PbNb<sub>2</sub>O<sub>6</sub> in P-3, trigonal by hybrid DFT (HSE06) → calculated band gap 3.75 eV